formula, system, functional, "shortest interfacial C–Al bond, adsorbate C to surface Al [Å]", maximum C-C bond length within the adsorbate [Å]
tmm adsorbed on Al-terminated NiAl(100), tmm: trimethylenemethane, rev-vdW-DF2, 2.12, 1.46